First-principles data

[r2SCAN, for its lowest face] Sc4HfN4 in C2/m: surface energy = 1.45 J/m2, work function Φ = 2.47 eV
[r2SCAN, for its lowest face] Li2GeOS2 in Cmc21: surface energy = 0.14 J/m2, surface ionization energy = 6.05 eV
[r2SCAN+rVV10, for its lowest face] Bi2Si3O9 in P63/m: surface energy = 0.65 J/m2, surface ionization energy = 4.74 eV
[r2SCAN, for its lowest face] Hf3V2Ge3 in P63/mcm: surface energy = 1.87 J/m2, work function Φ = 4.84 eV
[r2SCAN, for its lowest face] Ga2Hf5N3 in R-3m: surface energy = 1.69 J/m2, work function Φ = 3.43 eV
[r2SCAN+rVV10, for its lowest face] Sc8C3OS4 in R-3m: surface energy = 1.15 J/m2, work function Φ = 2.94 eV
[r2SCAN+rVV10, for its lowest face] Au3F8 in P21/c: surface energy = 0.24 J/m2, surface ionization energy = 8.20 eV
[r2SCAN+rVV10, for its lowest face] BaZnBiSb in I4/mmm: surface energy = 0.58 J/m2, work function Φ = 3.46 eV
[r2SCAN, for its lowest face] Tl2Nb3S6 in R32: surface energy = 0.11 J/m2, work function Φ = 3.43 eV
[r2SCAN+rVV10, for its lowest face] Ba12PtAu6 in R-3: surface energy = 0.40 J/m2, work function Φ = 2.41 eV
[r2SCAN+rVV10, for its lowest face] IrCuAl2 in Cmme: surface energy = 2.00 J/m2, work function Φ = 4.87 eV
[r2SCAN, for its lowest face] BaRhIn2 in Cmcm: surface energy = 0.67 J/m2, work function Φ = 2.01 eV
[r2SCAN, for its lowest face] ZrS in P4/nmm: surface energy = 0.35 J/m2, work function Φ = 3.35 eV
[r2SCAN, for its lowest face] Sc6S5 in C2/m: surface energy = 0.70 J/m2, work function Φ = 2.80 eV
[r2SCAN, for its lowest face] Ba3Nb2O7 in I4/mmm: surface energy = 0.51 J/m2
[r2SCAN+rVV10, for its lowest face] Pr2Zn2I in P-6m2: surface energy = 0.53 J/m2, work function Φ = 3.52 eV
[r2SCAN, for its lowest face] MnCu4Sn in F-43m: surface energy = 1.39 J/m2, work function Φ = 4.01 eV
[r2SCAN, for its lowest face] SrMg2Pd in Cmcm: surface energy = 0.61 J/m2, work function Φ = 2.48 eV
[r2SCAN, for its lowest face] ScZr2Bi in Cmcm: surface energy = 0.74 J/m2, work function Φ = 2.95 eV
[r2SCAN, for its lowest face] LaCu3 in Pnma: surface energy = 1.05 J/m2, work function Φ = 2.35 eV
[r2SCAN, for its lowest face] HfTa2C3 in P-3m1: surface energy = 1.79 J/m2, work function Φ = 3.38 eV
[r2SCAN, for its lowest face] LuPaTc2 in Fm-3m: surface energy = 1.50 J/m2, work function Φ = 3.70 eV
[r2SCAN, for its lowest face] Mn3FeSi4 in R3: surface energy = 1.78 J/m2, work function Φ = 4.90 eV
[r2SCAN, for its lowest face] Ba2NiO4 in I4/mmm: surface energy = 0.34 J/m2, work function Φ = 3.09 eV
[r2SCAN, for its lowest face] Sc4InN3 in P63/mmc: surface energy = 1.47 J/m2, work function Φ = 3.05 eV
[r2SCAN, for its lowest face] Ti3BiTe in P21/m: surface energy = 0.41 J/m2, work function Φ = 3.74 eV
[r2SCAN, for its lowest face] Gd3MgRu2 in P4/mmm: surface energy = 0.68 J/m2, work function Φ = 3.07 eV
[r2SCAN, for its lowest face] Sc4AsS2 in Cmcm: surface energy = 0.90 J/m2, work function Φ = 3.14 eV
[r2SCAN, for its lowest face] CuNb3O8 in P21/c: surface energy = 0.72 J/m2, surface ionization energy = 6.64 eV
[r2SCAN, for its lowest face] TbTiP in P4/nmm: surface energy = 0.96 J/m2, work function Φ = 2.73 eV
[r2SCAN, for its lowest face] Hf4PdAg in P4/mmm: surface energy = 1.48 J/m2, work function Φ = 3.83 eV
[r2SCAN, for its lowest face] tau-Co20Al3B6: surface energy = 2.28 J/m2, work function Φ = 4.98 eV